Crystal  Space group  System  Method  Remark  Result
amorphous In-Zn oxide (In:Zn = 1:2)  -  In atom (bonded to 5 O; 2.98 Å from the defect) at interstitial H (charge +1; as a hydroxyl; nearest metals Zn at 2.5 Å, In at 2.6 Å, Zn at 2.6 Å, Zn at 2.6 Å and In at 3.0 Å)  r2SCAN  such values missed their lab check, which had only other elements; a learned potential made the glass; includes a lasting rearrangement of the glass  ¹¹⁵In nuclear quadrupole coupling constant (C_Q) 158 MHz; electric-field-gradient (EFG) asymmetry η 0.26
Hf(CH<sub>3</sub>) on the mixed hafnium/nitrogen-terminated HfN (100) surface  -  -  RPBE//rev-vdW-DF2  the same calculation in rev-vdW-DF2 missed its lab check  formation energy relative to Hf(s), CH<sub>4</sub>(g) and H<sub>2</sub>(g) 2.15 eV
non-crystalline Ga-Zn oxide of metal composition Ga:Zn = 1:5  -  O atom (neighbours Ga at 1.87 Å (which has 4 O), Zn at 1.96 Å (4 O), Zn at 2.02 Å (3 O), Zn at 2.26 Å (4 O); 2.62 Å from the defect) at an O vacancy (charge 0; the missing O was bonded to 1 Ga and 2 Zn; nearest metals Ga at 1.5 Å, Zn at 1.5 Å, Zn at 1.8 Å, Ga at 3.1 Å and Zn at 3.2 Å), broadened by 1 eV, energy scale aligned to the experimental peak of ZnO  LAK with a full core hole on r2SCAN geometries  not checked against measurements; a learned potential made the glass  O K-edge XAS peak cross-section (1st of 2 peaks) 1.06 Mb; O K-edge absorption cross section at the 2nd of 2 peaks 0.50 Mb
short-circuited RuO<sub>2</sub>(100)/Pca2_1-Hf<sub>0.5</sub>Zr<sub>0.5</sub>O<sub>2</sub>(001)/RuO<sub>2</sub>(100) heterostructure with each electrode terminated by its O plane  -  8 cation planes thick, ordered alloy, rutile RuO2 strained to fit the film, abrupt single-domain model, polarization counted from cubic fluorite, with 1/2 O removed and 1/2 F added for each outermost cation at its top interface, polarized away from the top interface  r2SCAN+rVV10  the same calculation in HSE06 missed its lab check; sensitive to spin  n-type SBH (polarization away from the interface) 3.17 eV; electron barrier Φ<sub>e</sub> at the interface with positive bound polarization charge 2.00 eV; E<sub>F</sub> − E<sub>V</sub> at the interface that the polarisation points away from 1.41 eV; hole barrier height for polarization directed toward the interface 2.58 eV
amorphous indium gallium zinc oxide with an atomic ratio of In:Ga:Zn = 1:2:1  -  Ga atom (neighbours O at 1.80, 1.88, 1.89 and 1.92 Å; nearest metal Ga at 3.04 Å), defect-free quenched configuration #5  HSE06 ΔSCF on r2SCAN geometries  not checked against measurements; a learned potential made the glass  Ga 2p core-level shift (CLS) from the mean Ga binding energy in the pristine film 0.54 eV
Ge–H bond of the SiGe model cluster GeH(SiH<sub>3</sub>)<sub>2</sub>–H oxidized by aqueous H<sub>2</sub>O<sub>2</sub> in the presence of F⁻  -  extra explicit H2O: 3, etchant: 1 M and preassociated, oxidation: single-step  ωB97M-V/SMD//B3LYP-D4  this method missed its lab check; probably too high, as this functional overestimates saddles with a long O-O bond  activation Gibbs energy ΔG‡ with respect to separated reactants, Ge–O and H–O bonds forming, Ge–H and O–O bonds breaking, H transfer, 25 °C 162.2 kJ/mol
tetragonal BaTiO3  P4mm  interstitial Li  r2SCAN with HSE06 band edges + a hydrogenic model with r2SCAN's band mass  the perfect host is probably unstable at 0 K; a lower state may be missing; the host's gap is unsure  (+/0) defect level above the top of the valence band 3.31 eV; (+/0) defect level below the bottom of the conduction band 0.00 eV
free-standing (111) slab of nonpolar orthorhombic (Pbcn) ZrO<sub>2</sub> with 5 cation layers  -  planes indexed using lattice constants 5.0, 5.6, 5.2 Å, after adsorption of 4 H<sub>2</sub>O on each face of the 48 Å² cell  r2SCAN on r2SCAN+rVV10 geometries  the same calculation in r2SCAN+rVV10 missed its lab check; the Pbcn crystal isn't quite a minimum; the bare film is only metastable  binding energy per adsorbed H<sub>2</sub>O relative to the pristine film (negative for favorable binding) -1.246 eV
silicon precursor trisilylamine on pristine Al(111)  -  molecular adsorbate, areal density 0.91 nm⁻²  r2SCAN+rVV10  -  min. nonbonded d(H···Al), H in adsorbate, Al in surface 2.96 Å
SiHMe3 adsorbed on Ge(100)-(2×1), with one OH and one H on each dimer, and every OH on the same side of the row  -  molecular adsorbate, areal density 0.78 nm⁻²  r2SCAN+rVV10  at best metastable, as a reacted form is lower in r2SCAN+rVV10  energy cost of deforming the surface to its adsorbed geometry 0.04 eV; E(adsorbate in adsorbed geometry) − E(relaxed free adsorbate) 0.01 eV; interaction energy between the deformed adsorbate and the deformed surface -0.46 eV; nonlocal vdW term of the adsorption energy -0.27 eV
amorphous indium gallium zinc oxide with an atomic ratio of In:Ga:Zn = 4:1:1  -  nearest metal to an H on metal at an O vacancy holding one H (charge -1; with two electrons trapped on metals)  HSE06 ΔSCF on r2SCAN geometries  not checked against measurements; a learned potential made the glass; without the cell's charged background, about 0.2 eV higher per unit of positive charge; most sites may ionize in a larger cell; some sites include a lasting rearrangement of the glass; most sites are probably less stable than at charge +1  avg. ΔBE(Zn 2p) (6 Zn sites, vs. mean Zn BE of the defect-free film) -0.11 eV; minimum Zn 2p core-level binding-energy shift over 6 Zn sites (relative to the Zn mean in the defect-free film) -0.40 eV; Zn 2p BE shift vs. the defect-free film's Zn mean (highest of 6 sites occupied by Zn) 0.52 eV
solid Y(thd)3(bipy)  -  hypothetical molecular crystal built by substitution into the Dy analogue's structure, P-1, 2 f.u. per primitive cell  rev-vdW-DF2  this method missed its lab check on differences between like compounds; probably too high, as the crystal has no thermal expansion or disorder  entropy of sublimation at 298 K and 1 bar 344 J/(mol K)
reaction Hf(MeCp)2* → Hf(cyclo[C(CH2)CHCHCHCH])(MeCp)* + H* on Si-terminated HfSi(210) (axes b < c < a)  -  -  rev-vdW-DF2  this method puts whole depositions too far uphill; an adsorbate's ring lies on the surface, and has nearly left its metal  surface reaction energy ΔE, each adsorbate in its own cell -0.23 eV
monoclinic Ga<sub>2</sub>O<sub>3</sub>  -  Zr–N defect pair (Zr<sub>Ga</sub>–N<sub>O</sub>), charge 0, on the O site with 4 Ga at 1.87 to 2.07 Å and the Ga site with 6 O at 1.94 to 2.07 Å, atom: N with 3 Ga at 1.86 to 2.00 Å and 1 Zr at 2.11 Å, part of the defect  r2SCAN  -  ground-state partial charge on nitrogen from Bader analysis -1.64 e
Ti<sub>3</sub>SiC<sub>2</sub>  P6<sub>3</sub>/mmc  one H atom captured by the Si monovacancy, H neighboring 3 Ti, incl. Si vacancy formation, μ_H from H<sub>2</sub>(g), μ_Si from pure Si  PBEsol on rescaled r2SCAN geometries  not checked against measurements  E<sub>sol</sub> (no ZPE) 1.58 eV; ΔE<sub>sol</sub> (with r2SCAN ZPE correction) 1.66 eV
conversion of Ta(CH<sub>3</sub>O)<sub>5</sub>(NH)* to Ta(CH<sub>3</sub>OH)(CH<sub>3</sub>O)<sub>4</sub>N* on N-terminated ε-TaN(10-11)  -  -  RPBE//rev-vdW-DF2  this method puts whole depositions too far uphill  surface reaction energy ΔE, each adsorbate in its own cell 0.64 eV
reaction of W(CH<sub>3</sub>)<sub>4</sub>(NH<sub>2</sub>)<sub>2</sub> with NH<sub>3</sub> to form W(CH<sub>3</sub>)<sub>3</sub>(NH<sub>2</sub>)<sub>3</sub> and CH<sub>4</sub> in the gas phase  -  -  PBE0-D3(BJ)//ωB97X-D3(BJ)  the same calculation in ωB97M-V missed its lab check on transition metals' reaction enthalpies  ΔH<sub>rxn</sub> at 298 K -97.6 kJ/mol
bixbyite In<sub>2</sub>O<sub>3</sub>  Ia-3  In-site Rh, In site with O coordination number 6 and average bond distance 2.18 Å, supercell moment 2 μB for charge +2, 1 μB for charge +1  DD-r2SCAN  the host also self-traps holes; such values missed their lab check  vertical emission energy for radiative hole capture at charge state +1 0.11 eV; vertical photoionization energy for hole emission from charge state +2 1.74 eV
ZnEt2 adsorbed on β-Si3N4(0001) with 6.0 Si-H and 6.0 NH per nm²  -  molecular adsorbate, areal density 0.67 nm⁻²  rev-vdW-DF2//r2SCAN+rVV10  not checked against measurements  ΔE<sub>ads</sub> (negative means binding) -0.52 eV
Si-I  -  Mn–Ga defect pair (Mn<sub>i</sub>–Ga<sub>Si</sub>), charge +1, spin 5/2, about C3v symmetry, nucleus: Mn with 1 Ga at 2.47 Å and 9 Si at 2.52 to 2.82 Å, part of the defect and with the most spin  DD-PBE0 on HSE06 geometries  -  atomic spin population (Voronoi partitioning) 3.879 electrons
the gas-phase ion-pair formation e⁻ + WOCl4(thf) → WOCl4⁻ + THF⁺ + e⁻  -  thf: tetrahydrofuran  PBE0-D3(BJ)//ωB97X-D3(BJ)  not checked against measurements  thermochemical threshold E<sub>th</sub>(0 K) 6.32 eV
aqueous reaction CH3C(O)OOH + H16GeOSi9 (SMILES O[Si]12[SiH2][SiH]3[SiH2][SiH]([SiH2][SiH]([SiH2]3)[GeH2]1)[SiH2]2) → CH3COOH + H16GeO2Si9 (SMILES O[Si]12[O][GeH2][SiH]3[SiH2][SiH]([SiH2][SiH]([SiH2]3)[SiH2]1)[SiH2]2)  -  pure water as a continuum only, non-dissociated solutes at 1 mol/L  LC-ωPBE-D3(BJ)/SMD//B3LYP-D4  checked against only a few measurements  ΔG at 25 °C -422.8 kJ/mol
cubic BN  -  B-on-N antisite defect, total spin moment of 1 μB in the +1 charge state and 2 μB in the 0 charge state  HISS + one-dimensional multiphonon theory with HSE06 coupling  the spin is unsure; a lower electronic state was found; from an extrapolated curve; other routes probably dominate; such values missed their lab check badly, and real capture can be far faster  direct MPE electron capture cross section at 300 K (initial charge +1) 1.8e-24 cm²
Ru impurity in a Σ3(110) twist boundary of BCC Mo  -  substitutional at Mo site, 4.75 solute atoms/nm²  r2SCAN + Landauer transport  this method missed its lab check on pure metals' clean boundaries; may not be converged  additional specific resistance due to the solute 0.004 fΩ m²; AR 0.763 fΩ m²; R̄ 46.9 %; G/A (Landauer) 0.6145 ×10¹⁵ S/m²
zinc blende ZnS  -  Cl–Ag defect pair (Cl<sub>S</sub>–Ag<sub>Zn</sub>), global-minimum configuration found for each charge state  DD-r2SCAN  not checked against measurements  defect relaxation volume in charge state +1 at E<sub>F</sub> = E<sub>VBM</sub> 13.6 Å3; relaxation volume in charge state +1 with the Fermi level at the conduction band minimum 23.5 Å3; minimum dE_f/dε over defect orientations for biaxial tensile strain in the (001) plane, q = +1, E<sub>F</sub> at the VBM -91 meV/%; largest (most positive) strain derivative of the formation energy among defect orientations, (001) biaxial tension, charge state +1, Fermi level at the valence band maximum -36 meV/%; strain derivative of the defect formation energy for uniaxial stress along [110] (tensile strain positive), charge state +1, E<sub>F</sub> at the VBM, minimum over defect orientations -64 meV/%; formation energy change per unit tensile strain under [110] uniaxial stress, highest value over orientations, q = +1, E<sub>F</sub> at the valence band maximum -4 meV/%
clean (1-102) facet of α-phase Al<sub>2</sub>O<sub>3</sub>  -  ordered monolayer of the sulfonic acid C4H10O3S (R-SO3H → RSO3* + H*, R = butyl, H* on a surface anion)  r2SCAN+rVV10 on rev-vdW-DF2 geometries  not checked against measurements; a small difference, which magnifies errors  incremental reaction energy per added molecule (2.74 → 4.11 nm⁻², negative if exothermic) -4.1 eV
aqueous-phase reaction between HF and Al(NH<sub>2</sub>)<sub>2</sub>(NH<sub>3</sub>)(NHAl(NH<sub>2</sub>)<sub>2</sub>(NH<sub>3</sub>)) producing AlF(NH<sub>2</sub>)<sub>2</sub>(NH<sub>3</sub>) and Al(NH<sub>2</sub>)<sub>3</sub>(NH<sub>3</sub>)  -  pure water as a continuum only, non-dissociated solutes at 1 mol/L  ωB97M-V/SMD//B3LYP-D4  checked against only a few measurements; the continuum hydrates HF too weakly  ΔG at 25 °C -115.7 kJ/mol; ΔE<sub>rxn</sub> (electronic) -98.3 kJ/mol
polar orthorhombic (Pca2_1) ZrO<sub>2</sub>, Y on 3.12% of cation sites, Gd on 3.12% of cation sites, compensating O vacancies on 1.56% of O sites  -  unstressed, a single quasi-random Zr<sub>30</sub>YGdO<sub>63</sub> supercell, uniform P reversal in which polar and spacer layers trade places  HSE06 on r2SCAN+rVV10 geometries  not checked against measurements  polarization switching barrier 32.5 meV per formula unit
an O vacancy near the interface of orthorhombic Hf0.5Zr0.5O2(100) on amorphous SiO2  -  1.8 Å into the orthorhombic Hf0.5Zr0.5O2 from interface 1, total charge +2, reaction: H in the O vacancy + H on a nearby anion → the vacancy + H2  r2SCAN + transition-state theory with a kT/h prefactor  one path at one site in one model; may include a change elsewhere in the stack; not checked against measurements  log10 k_−1 (k_−1 in s⁻¹, reverse step, ZPE-corrected) at 125 °C -28.0; log10 k_−1 (k_−1 in s⁻¹, reverse step, ZPE-corrected) at 400 °C -11.1
O-site-doped In<sub>2</sub>O<sub>3</sub> (Ia-3) with [Br]/([Br] + [O]) = 1.04% (4.8×10²⁰ cm⁻³)  -  neutral dopants in a periodic supercell, undoped r2SCAN lattice parameters, without SOC  LAK on r2SCAN geometries  not checked against measurements  E<sub>F</sub> − E<sub>C</sub> (undoped host with the same number of electrons in jellium) 0.814 eV
wz-CdSe (P6_3mc) with 2.78% In substitution on the Cd sublattice, 4.9×10²⁰ cm⁻³  -  periodically arranged neutral impurities, cell dimensions from r2SCAN+rVV10 for the undoped crystal, no spin-orbit interaction  HSE06 on r2SCAN geometries  this method missed its lab check  computed bandgap shift of the undoped host with the same number of added electrons and a uniform compensating background -0.058 eV; upward shift of the absorption onset energy (pristine host, same electron density, uniform neutralising background) 1.222 eV; m*<sub>opt</sub> (undoped host + jellium, same electron concentration) 0.312 m₀; unscreened ħω_p (undoped host, same electron count, jellium background) 1.47 eV
initially bare Pd(111), after adsorbing 5.1 Cl per nm²  -  removal of one surface atom as Pd(g), 0.79 nm² cell  r2SCAN+rVV10  not checked against measurements; an upper bound; its electronic state is in doubt; r2SCAN+rVV10's magnetism here may be an artefact  E<sub>removal</sub> (easiest site found, any ligands from the surface) 5.14 eV